DFT results

TaScMn2O6 (#14) by r²SCAN+U → calculated band gap 3.26 eV
CaAl2TiO6 (C2/c) by DFT-r2SCAN → density 3.17 g/cm³
Rh4Ni2Sc2C (#139) by DFT-r2SCAN → interband ε2 (3 eV) 16, interband ε2 (5 eV) 10
LaAu2Ge2 (I4/mmm) by DFT-r2SCAN → elastic constant (C11) 155 GPa, elastic constant (C12) 52.2 GPa, elastic constant (C13) 84.4 GPa, elastic constant (C33) 152 GPa, elastic constant (C44) 46.1 GPa, elastic constant (C66) 24.1 GPa